First-principles data

Compound, Case, Functional, Remark, Shortest bond from adsorbate Si to surface C [Å]
SiH2Cl2 adsorbed on bare TiC(100), "coverage 0.82 per nm², intact", rev-vdW-DF2, "at best metastable, as a reacted form is lower in r2SCAN+rVV10", 1.85